Calculated properties

Task: estimate the LC-ωPBE-D3(BJ)/SMD//B3LYP-D4 result for the aqueous cleavage of the Hf-O bond of Hf(OH)3-OY(OH)2(H2O) (a cluster model of doped or mixed HfO2) by HF with H3O⁺ (3 further explicit waters, etchant at 1 mol/L, its parts already together, a path on which the metal first binds the new group) (remark: this method missed its lab check; the change with temperature is unreliable; the metal has fewer neighbors than in many solids, so may react far more easily than its film; the metal may hold too few waters; ωB97M-V's barriers on metals are below measured ones; forms with a further bridge, which can be much lower, were left out).
Answer: log10 of the reaction rate per bond in 1/s from the Eyring equation at 80 °C with the preassociated etchant complex at 1 M 6.3

Task: estimate the LC-ωPBE-D3(BJ)/SMD//B3LYP-D4 result for the aqueous oxidation of the Si-Si bond of SiH2(OH)-SiH2CH3 (a cluster model of carbon-doped silicon) by peracetic acid (3 more waters included explicitly, 1 mol dm⁻³ etchant, oxidation proceeds stepwise) (remark: this method missed its lab check; the change with temperature is unreliable).
Answer: log10 of the per-bond transition state theory rate in s⁻¹ at 80 °C in 1 M etchant -2.6

Task: estimate the PBE0-D3(BJ)/SMD//B3LYP-D4 result for Mo-O bond breaking by acid hydrolysis (H₃O⁺, aqueous) in the MoO₂(OH)-OMoO₂OH cluster model of MoO₃ (explicit solvation by 3 extra waters, 1 molar etchant, hydrolytic mechanism) (remark: this method missed its lab check; the change with temperature is unreliable; rough, as its top isn't a saddle; probably too high, as the hydronium must stay beside the bond; the metal has fewer neighbors than in many solids, so may react far more easily than its film; the metal may hold too few waters; ωB97M-V's barriers on metals are below measured ones; forms with a further bridge, which can be much lower, were left out).
Answer: log10 of the per-bond transition state theory rate in s⁻¹ at 80 °C in 1 M etchant 3.8 and log10 of the per-bond transition state theory rate in s⁻¹ at 160 °C in 1 M etchant 3.4

Q: What does r2SCAN-D4/SMD//B3LYP-D4 give for the reaction of aqueous HF₂⁻ with Si(OSiH₃)₃-H (a cluster model of the native oxide on silicon) that breaks the Si-H bond (3 additional explicit H₂O, etchant at 1 mol L⁻¹, associative reaction path) (remark: this method missed its lab check; the change with temperature is unreliable)?
A: The log10 of the per-bond transition state theory rate in s⁻¹ at 80 °C in 1 M etchant is -0.5.

Q: What does ωB97M-V/C-PCM//B3LYP-D4 give for Ta–O bond cleavage in TaO(OH)₂-OTaO(OH)₂ (a cluster model of Ta₂O₅) by HF together with H₃O⁺ in aqueous solution (1 M pre-complexed etchant, +3 explicit H2O, new metal-ligand bond forms first) (remark: this method missed its lab check; the change with temperature is unreliable; the metal has fewer neighbors than in many solids, so may react far more easily than its film; the metal may hold too few waters; ωB97M-V's barriers on metals are below measured ones; forms with a further bridge, which can be much lower, were left out)?
A: The log10 of the reaction rate per bond in 1/s from the Eyring equation at 80 °C with the preassociated etchant complex at 1 M is -0.5.

Q: What does LC-ωPBE-D3(BJ)/SMD//B3LYP-D4 give for Si–C bond cleavage in the SiC or SiCO cluster model Si(OH)₃-CH₂SiH₃ by OH⁻ in aqueous solution (3 additional explicit H₂O, etchant at 1 mol L⁻¹, associative reaction path) (remark: this method missed its lab check; the change with temperature is unreliable)?
A: The log10 of the per-bond transition state theory rate in s⁻¹ at 80 °C in 1 M etchant is -4.8.

Task: estimate the ωB97M-V/C-PCM//B3LYP-D4 result for the aqueous cleavage of the Al-O bond of [Al(OH)(H2O)4-OH2]²⁺ by water (water ligand exchange in neat water with 3 additional explicit waters) (remark: this method missed its lab check; the change with temperature is unreliable; continuum solvation is poor at so high a charge; ωB97M-V's barriers on metals are below measured ones).
Answer: per-bond log10 TST rate (rate in s⁻¹) in water alone at T = 80 °C 8.6 and per-bond log10 TST rate (rate in s⁻¹) in water alone at T = 160 °C 9.6

Q: What does LC-ωPBE-D3(BJ)/SMD//B3LYP-D4 give for the aqueous cleavage of the Si-O bond of SiF2-O in the ring SiF2O(SiH2O)3 (a cluster model of SiO2) by HF2⁻ (3 additional explicit H₂O, etchant at 1 mol L⁻¹, associative reaction path) (remark: this method missed its lab check; the change with temperature is unreliable)?
A: The log10 of the per-bond transition state theory rate in s⁻¹ at 80 °C in 1 M etchant is 6.6.

Q: What does PBE0-D3(BJ)/SMD//B3LYP-D4 give for the aqueous cleavage of the Si-N bond of Si(OSiH3)(NH2)2-NHSiH3 (a cluster model of silicon oxynitride) by H3PO4 (3 further explicit waters, etchant at 1 mol/L, associative path) (remark: this method missed its lab check; the change with temperature is unreliable; probably overstates the barrier, as another protonated group would leave first; ωB97M-V's Si-N barriers are far below those from measured etch rates)?
A: The log10 of the per-bond transition state theory rate in s⁻¹ at 80 °C in 1 M etchant is 7.2 and the log10 of the per-bond transition state theory rate in s⁻¹ at 160 °C in 1 M etchant is 7.9.

Task: estimate the ωB97M-V/C-PCM//B3LYP-D4 result for Si–Ge bond oxidation by H₂O₂ in aqueous solution for the Si(OSiH₃)₂(GeH₃)-GeH₃ cluster model of SiGe beneath its native oxide (3 more waters included explicitly, 1 mol dm⁻³ etchant, oxidation proceeds stepwise) (remark: this method missed its lab check; the change with temperature is unreliable; ωB97M-V's barriers for Ge and SiGe are far above those from measured etch rates).
Answer: log10 of the per-bond transition state theory rate in s⁻¹ at 80 °C in 1 M etchant -5.5

Q: What does ωB97M-V/C-PCM//B3LYP-D4 give for HF₂⁻ attack on a GeH₃-SiH₃ cluster representing SiGe with Ge–Si bond rupture in aqueous medium (direct mechanism with no adduct intermediate, 3 additional explicit waters, etchant concentration 1 mol/L) (remark: this method missed its lab check; the change with temperature is unreliable; ωB97M-V's barriers for Ge and SiGe are far above those from measured etch rates)?
A: The log10 of the per-bond transition state theory rate in s⁻¹ at 80 °C in 1 M etchant is -13.0.

Q: What does LC-ωPBE-D3(BJ)/SMD//B3LYP-D4 give for the aqueous cleavage of the Al-O bond of [Al(OH)3-OSi(OH)3]⁻ (a cluster model of a silicate of Al) by H2O2 (keeping its O-O bond) (1 M etchant, 3 more waters treated explicitly, bond from the metal to the incoming group forms first) (remark: this method missed its lab check; the change with temperature is unreliable; the metal has fewer neighbors than in many solids, so may react far more easily than its film; the metal may hold too few waters; ωB97M-V's barriers on metals are below measured ones; forms with a further bridge, which can be much lower, were left out)?
A: The log10 of the per-bond transition state theory rate in s⁻¹ at 80 °C in 1 M etchant is 0.1.